Simulation summary

Q: What does r2SCAN give for InGaZnO4 (R3m) containing 1.4×10²¹ cm⁻³ of Tl_Ga defects (11.1% of Ga sites) (ordered uncharged dopants in a crystal with separate gallium and zinc layers, r2SCAN-optimized lattice of the undoped material, spin-orbit effects ignored) (remark: not checked against measurements)?
A: The shift of the valence band edge on doping (aligned at the host's cores) is 0.028 eV, the spectral weight kept by the valence band edge is 96 %, the share of the valence band edge on Tl is 0.1 %, the shift of the conduction band edge on doping (aligned at the host's cores) is -0.163 eV, the spectral weight kept by the conduction band edge is 96 % and the share of the conduction band edge on Tl is 8.1 %.

Q: What does r2SCAN give for Zr-doped InGaZnO4 (R3m, 4% of Ga sites, 4.9×10²⁰ cm⁻³) (ordered uncharged dopants in a crystal with separate gallium and zinc layers, r2SCAN-optimized lattice of the undoped material, spin-orbit effects ignored) (remark: not checked against measurements)?
A: The shift of the valence band edge on doping (aligned at the host's cores) is -0.014 eV, the spectral weight kept by the valence band edge is 97 %, the share of the valence band edge on Zr is 0.1 %, the shift of the conduction band edge on doping (aligned at the host's cores) is 0.022 eV, the spectral weight kept by the conduction band edge is 98 % and the share of the conduction band edge on Zr is 0.3 %.

Q: What does r2SCAN give for heavily Ge-doped ZnO (P6₃mc) at a doping level of 8.8×10²⁰ cm⁻³ (2.08% of Zn replaced) (periodic neutral impurities, r2SCAN lattice of the undoped host, spin-orbit coupling neglected) (remark: not checked against measurements)?
A: The shift of the valence band edge on doping (aligned at the host's cores) is -0.021 eV, the spectral weight kept by the valence band edge is 89 %, the share of the valence band edge on Ge is 0.0 %, the shift of the conduction band edge on doping (aligned at the host's cores) is -0.152 eV, the spectral weight kept by the conduction band edge is 96 % and the share of the conduction band edge on Ge is 2.6 %.

Task: estimate the LAK on r2SCAN geometries result for the P-4m2 phase of Si3Ge with arsenic substituted for 3.12% of its germanium atoms (3.8×10²⁰ dopants per cm³) (ordered alloy, periodically repeated neutral dopants, lattice constants fixed at the undoped r2SCAN values, no SOC) (remark: not checked against measurements).
Answer: shift of the valence band edge on doping (aligned at the host's cores) -0.026 eV, spectral weight kept by the valence band edge 99 %, share of the valence band edge on As 0.5 %, shift of the conduction band edge on doping (aligned at the host's cores) -0.096 eV, spectral weight kept by the conduction band edge 88 % and share of the conduction band edge on As 6.6 %

Q: What does TASK on r2SCAN geometries give for 3C-SiC (F-43m) with Te on 1.56% of the C sites (7.6×10²⁰ cm⁻³) (periodic array of neutral dopants, at the undoped r2SCAN lattice, no spin-orbit coupling) (remark: not checked against measurements)?
A: The shift of the valence band edge on doping (aligned at the host's cores) is 0.022 eV, the spectral weight kept by the valence band edge is 93 %, the share of the valence band edge on Te is 6.6 %, the shift of the conduction band edge on doping (aligned at the host's cores) is -0.171 eV, the spectral weight kept by the conduction band edge is 97 % and the share of the conduction band edge on Te is 2.5 %.

Q: What does r2SCAN give for the P-4m2 phase of Si3Ge with tellurium substituted for 2.08% of its germanium atoms (2.5×10²⁰ dopants per cm³) (ordered alloy, periodically repeated neutral dopants, lattice constants fixed at the undoped r2SCAN values, no SOC) (remark: not checked against measurements)?
A: The shift of the valence band edge on doping (aligned at the host's cores) is -0.023 eV, the spectral weight kept by the valence band edge is 98 %, the share of the valence band edge on Te is 0.5 %, the shift of the conduction band edge on doping (aligned at the host's cores) is -0.171 eV, the spectral weight kept by the conduction band edge is 80 % and the share of the conduction band edge on Te is 6.8 %.

Task: estimate the HSE06 on r2SCAN geometries result for Fd-3m Ge_(1−x)N_x with x = 1.56% (6.8×10²⁰ substitutional N atoms per cm³) (periodic dopants in charge state q = 0, undoped lattice parameters from r2SCAN, w/o SOC, CB edge taken as Ec(L)) (remark: not checked against measurements).
Answer: shift of the valence band edge on doping (aligned at the host's cores) -0.070 eV, spectral weight kept by the valence band edge 93 % and share of the valence band edge on N 1.6 %

Q: What does HSE06 on r2SCAN geometries give for Pb-doped SnO2 (P42/mnm, 4.17% of Sn sites substituted, 1.1×10²¹ cm⁻³) (periodic neutral impurities, r2SCAN lattice of the undoped host, spin-orbit coupling neglected) (remark: not checked against measurements)?
A: The shift of the valence band edge on doping (aligned at the host's cores) is -0.014 eV, the spectral weight kept by the valence band edge is 100 %, the share of the valence band edge on Pb is 0.0 %, the shift of the conduction band edge on doping (aligned at the host's cores) is -0.125 eV, the spectral weight kept by the conduction band edge is 97 % and the share of the conduction band edge on Pb is 7.3 %.

Q: What does TASK on r2SCAN+rVV10 geometries give for the 2H polytype of WS2 (P63/mmc) with vanadium replacing 12.5% of the tungsten (2.3×10²¹ dopant atoms per cm³) (layered bulk, periodic dopants (q = 0), undoped r2SCAN+rVV10 cell, w/o SOC) (remark: not checked against measurements)?
A: The shift of the valence band edge on doping (aligned at the host's cores) is 0.262 eV, the spectral weight kept by the valence band edge is 89 %, the share of the valence band edge on V is 26 %, the spin splitting of the valence band edge (minority minus majority) is 0.090 eV, the shift of the conduction band edge on doping (aligned at the host's cores) is 0.086 eV and the spectral weight kept by the conduction band edge is 95 %.

Task: estimate the LAK on r2SCAN geometries result for the monoclinic β polymorph of Ga2O3 (C2/m) with Ga-site Nb doping (site fraction 8.33%, dopant density 3.2×10²¹/cm³) (periodic neutral impurity centers of C1h symmetry, 6 O in the first coordination shell, pristine r2SCAN lattice vectors, non-SOC calculation) (remark: not checked against measurements; dopant states pin the Fermi level, so the carrier count is an estimate).
Answer: shift of the valence band edge on doping (aligned at the host's cores) -0.087 eV, spectral weight kept by the valence band edge 96 %, share of the valence band edge on Nb 0.2 %, spin splitting of the valence band edge (minority minus majority) 0.016 eV, shift of the conduction band edge on doping (aligned at the host's cores) 0.275 eV and spectral weight kept by the conduction band edge 69 %

Task: estimate the TASK on r2SCAN geometries result for InGaZnO4 (R3m) containing 1.4×10²¹ cm⁻³ of Mg_Zn defects (11.1% of Zn sites) (ordered uncharged dopants in a crystal with separate gallium and zinc layers, r2SCAN-optimized lattice of the undoped material, spin-orbit effects ignored) (remark: not checked against measurements).
Answer: shift of the valence band edge on doping (aligned at the host's cores) -0.066 eV, spectral weight kept by the valence band edge 93 %, share of the valence band edge on Mg 0.1 %, shift of the conduction band edge on doping (aligned at the host's cores) 0.045 eV, spectral weight kept by the conduction band edge 100 % and share of the conduction band edge on Mg 0.3 %

Task: estimate the TASK on r2SCAN geometries result for W-substituted beta-Ga2O3 (C2/m, Ga-site fraction 2.5%, dopant concentration 9.5×10²⁰ cm⁻³) (uncharged dopants in a regular array, each next to 6 oxygen atoms, r2SCAN lattice as before doping, SOC ignored) (remark: not checked against measurements).
Answer: shift of the valence band edge on doping (aligned at the host's cores) -0.020 eV, spectral weight kept by the valence band edge 99 %, share of the valence band edge on W 0.1 %, spin splitting of the valence band edge (minority minus majority) 0.010 eV, shift of the conduction band edge on doping (aligned at the host's cores) 0.071 eV and spectral weight kept by the conduction band edge 94 %

Q: What does TASK on r2SCAN geometries give for aluminum-doped Si3Ge (P-4m2) with [Al_Ge] = 1.5×10²¹ cm⁻³ (12.5% of that sublattice) (ordered alloy, periodically repeated neutral dopants, lattice constants fixed at the undoped r2SCAN values, no SOC) (remark: not checked against measurements)?
A: The shift of the valence band edge on doping (aligned at the host's cores) is 0.193 eV, the spectral weight kept by the valence band edge is 94 %, the share of the valence band edge on Al is 4.1 %, the shift of the conduction band edge on doping (aligned at the host's cores) is 0.139 eV, the spectral weight kept by the conduction band edge is 90 % and the share of the conduction band edge on Al is 2.1 %.

Q: What does r2SCAN give for β-Ga2O3 (C2/m) with F on 5.56% of the O sites (3.2×10²¹ cm⁻³) (periodic array of neutral dopants, site beside 3 Ga (1 of them tetrahedral), at the undoped r2SCAN lattice, site symmetry m, no spin-orbit coupling) (remark: not checked against measurements; another form is close in energy, and other methods may prefer it)?
A: The shift of the valence band edge on doping (aligned at the host's cores) is -0.105 eV, the spectral weight kept by the valence band edge is 87 %, the share of the valence band edge on F is 0.4 %, the shift of the conduction band edge on doping (aligned at the host's cores) is -0.267 eV, the spectral weight kept by the conduction band edge is 98 % and the share of the conduction band edge on F is 1.7 %.

Q: What does HSE06 on r2SCAN+rVV10 geometries give for Nb-doped 2H-WSe2 (P63/mmc) with 4.17% of W sites substituted (6.7×10²⁰ cm⁻³) (layered bulk, periodic dopants (q = 0), undoped r2SCAN+rVV10 cell, w/o SOC) (remark: not checked against measurements)?
A: The shift of the valence band edge on doping (aligned at the host's cores) is 0.107 eV, the spectral weight kept by the valence band edge is 97 %, the share of the valence band edge on Nb is 4.0 %, the shift of the conduction band edge on doping (aligned at the host's cores) is 0.035 eV, the spectral weight kept by the conduction band edge is 99 % and the share of the conduction band edge on Nb is 0.8 %.

Task: estimate the r2SCAN result for β-Ga2O3 (C2/m) with Y on 4.17% of the Ga sites (1.6×10²¹ cm⁻³) (periodic array of neutral dopants, site beside 6 O, at the undoped r2SCAN lattice, site symmetry m, no spin-orbit coupling) (remark: not checked against measurements).
Answer: shift of the valence band edge on doping (aligned at the host's cores) -0.019 eV, spectral weight kept by the valence band edge 94 %, share of the valence band edge on Y 0.4 %, shift of the conduction band edge on doping (aligned at the host's cores) 0.148 eV, spectral weight kept by the conduction band edge 93 % and share of the conduction band edge on Y 0.9 %